DFT results

With PBEsol ΔSCF on r²SCAN+rVV10 geometries, we obtain for a surface Ir atom (bonded to 9 Ir, and to C of the adsorbate; 0.1 Å above the adsorbate-free surface's top heavy atom; one of 2 alike) beside intact adsorbed C2H4 on bare (111)-oriented iridium surface (coverage 0.98 per nm²) an EB(Ir 4f7/2) (EF = 0, calibrated to one experimental line) of 60.44 eV and an EB(Ir 4f7/2) − EB(substrate Ir 4f7/2) of -0.36 eV.